Calculations on the etch step (*O)3Si(NH2) + H2O(g) → (*O)2Si(NH2)(OH) + *OH (H2O breaking the Si-O back bond) on hydroxylated α-cristobalite SiO<sub>2</sub>(101) (4.9 OH/nm², single silanols) (in-plane cell area of 1.63 nm²) with HSE06-D3(BJ)//r2SCAN+rVV10 (remark: r2SCAN+rVV10 missed its lab check on barriers) yield an activation barrier (from the adsorbed state) of 1.83 eV.